Within PBEsol+DMFT, Cr2Ti2NbN5 (I4mm) (remark: not the ground state) is found to have a largest persistent d-electron local moment in the paramagnet of 2.770 μB and an instantaneous d-shell moment (maximum over sites) of 3.043 μB.

Within AM05, the Mg2Pd4AuBi(11-20) surface (R-3m) (6.8 Å thin film) (remark: doubtful: it includes the strain energy of another functional's geometry) is found to have a specific surface energy of 1.1 J/m^2.

the Ta3Mo(110) surface (Imma) (7.9 Å thin film) was studied in r²SCAN+SOC, where its electron work function equals 4.0 eV.

Within PET-OMat-S (machine-learned potential), a P dopant on a B site in LaRu2In2B (P4/mmm) (site fraction 1/4) is found to have a substitution energy E_sub of -0.9 eV.